Task: estimate the r2SCAN result for LaMg7Zn5 (space group Imm2).
Answer: resistivity temperature coefficient α at 300 K 0.36 % per K, electrical resistivity at 77 K 2.4 μΩ-cm, resistivity of a 8 nm nanowire along the most favorable of the three axes at 300 K 16 μΩ-cm, current-weighted electron mean free path at 300 K 15 nm, Drude lifetime τD at T = 300 K 17 fs and electronic thermal conductivity κe at 300 K estimated using the Wiedemann-Franz law 52 W/(m·K)

Task: estimate the r2SCAN result for CaNiGe (space group P4/nmm).
Answer: resistivity temperature coefficient α at 300 K 0.35 % per K, electrical resistivity at 77 K 6.4 μΩ-cm, resistivity of a 8 nm nanowire along the most favorable of the three axes at 300 K 37 μΩ-cm, current-weighted electron mean free path at 300 K 4.2 nm, Drude lifetime τD at T = 300 K 7.9 fs and electronic thermal conductivity κe at 300 K estimated using the Wiedemann-Franz law 21 W/(m·K)

Task: estimate the r2SCAN result for Y4PdGa12 (space group Im-3m).
Answer: resistivity temperature coefficient α at 300 K 0.36 % per K, electrical resistivity at 77 K 4.6 μΩ-cm, resistivity of a 8 nm nanowire along the most favorable of the three axes at 300 K 57 μΩ-cm, current-weighted electron mean free path at 300 K 11 nm, Drude lifetime τD at T = 300 K 14 fs and electronic thermal conductivity κe at 300 K estimated using the Wiedemann-Franz law 27 W/(m·K)

Task: estimate the r2SCAN result for ZrTi2Ni9 (space group R-3m).
Answer: resistivity temperature coefficient α at 300 K 0.39 % per K, electrical resistivity at 77 K 2.4 μΩ-cm, resistivity of a 8 nm nanowire along the most favorable of the three axes at 300 K 59 μΩ-cm, current-weighted electron mean free path at 300 K 37 nm, Drude lifetime τD at T = 300 K 55 fs and electronic thermal conductivity κe at 300 K estimated using the Wiedemann-Franz law 33 W/(m·K)

Task: estimate the r2SCAN result for Pd7Ga3 (space group C2/m).
Answer: resistivity temperature coefficient α at 300 K 0.35 % per K, electrical resistivity at 77 K 3.8 μΩ-cm, resistivity of a 8 nm nanowire along the most favorable of the three axes at 300 K 26 μΩ-cm, current-weighted electron mean free path at 300 K 10 nm, Drude lifetime τD at T = 300 K 17 fs and electronic thermal conductivity κe at 300 K estimated using the Wiedemann-Franz law 37 W/(m·K)

Q: What does r2SCAN give for PrNiGa2 (space group Cmmm)?
A: The resistivity temperature coefficient α at 300 K is 0.35 % per K, the electrical resistivity at 77 K is 7.5 μΩ-cm, the resistivity of a 8 nm nanowire along the most favorable of the three axes at 300 K is 35 μΩ-cm, the current-weighted electron mean free path at 300 K is 3.8 nm, the Drude lifetime τD at T = 300 K is 6.5 fs and the electronic thermal conductivity κe at 300 K estimated using the Wiedemann-Franz law is 19 W/(m·K).

Task: estimate the PBEsol + SOC result for Ni3Sn4 (space group C2/m).
Answer: resistivity temperature coefficient α at 300 K 0.36 % per K, electrical resistivity at 77 K 2.2 μΩ-cm, resistivity of a 8 nm nanowire along the most favorable of the three axes at 300 K 20 μΩ-cm, current-weighted electron mean free path at 300 K 12 nm, Drude lifetime τD at T = 300 K 16 fs and electronic thermal conductivity κe at 300 K estimated using the Wiedemann-Franz law 58 W/(m·K)

Task: estimate the r2SCAN result for 1T-TiTe2 (space group P-3m1).
Answer: resistivity temperature coefficient α at 300 K 0.35 % per K, electrical resistivity at 77 K 15 μΩ-cm, current-weighted electron mean free path at 300 K 4.6 nm, Drude lifetime τD at T = 300 K 9.8 fs, electronic thermal conductivity κe at 300 K estimated using the Wiedemann-Franz law 8.3 W/(m·K) and plasma energy ħω_p 2.4 eV

Q: What does r2SCAN give for HoAgPb (space group P63mc)?
A: The resistivity temperature coefficient α at 300 K is 0.34 % per K, the electrical resistivity at 77 K is 7.5 μΩ-cm, the resistivity of a 8 nm nanowire along the most favorable of the three axes at 300 K is 86 μΩ-cm, the current-weighted electron mean free path at 300 K is 25 nm, the Drude lifetime τD at T = 300 K is 36 fs and the electronic thermal conductivity κe at 300 K estimated using the Wiedemann-Franz law is 21 W/(m·K).

Task: estimate the r2SCAN result for CaSb2 (space group P21/m).
Answer: resistivity temperature coefficient α at 300 K 0.34 % per K, electrical resistivity at 77 K 37 μΩ-cm, resistivity of a 8 nm nanowire along the most favorable of the three axes at 300 K 180 μΩ-cm, current-weighted electron mean free path at 300 K 5.1 nm, Drude lifetime τD at T = 300 K 7.5 fs and electronic thermal conductivity κe at 300 K estimated using the Wiedemann-Franz law 4.4 W/(m·K)

Q: What does r2SCAN give for Zr2PdCu3In2 (space group P-4m2)?
A: The resistivity temperature coefficient α at 300 K is 0.35 % per K, the electrical resistivity at 77 K is 3.7 μΩ-cm, the resistivity of a 8 nm nanowire along the most favorable of the three axes at 300 K is 33 μΩ-cm, the current-weighted electron mean free path at 300 K is 11 nm, the Drude lifetime τD at T = 300 K is 16 fs and the electronic thermal conductivity κe at 300 K estimated using the Wiedemann-Franz law is 38 W/(m·K).

Q: What does PBEsol + SOC give for Pt2Al3 (space group P-3m1)?
A: The resistivity temperature coefficient α at 300 K is 0.39 % per K, the electrical resistivity at 77 K is 0.93 μΩ-cm, the resistivity of a 8 nm nanowire along the most favorable of the three axes at 300 K is 21 μΩ-cm, the current-weighted electron mean free path at 300 K is 26 nm, the Drude lifetime τD at T = 300 K is 26 fs and the electronic thermal conductivity κe at 300 K estimated using the Wiedemann-Franz law is 110 W/(m·K).